formula & space group & case & theory & net spin magnetic moment per cell [μB] & maximum site-projected spin moment [μB] \\
\hline
GdNaS$_{2}$ & R-3m & neutral Na interstitial (Na$_\text{i}$), 28-atom supercell & HSE06 & 50 & 6.921 \\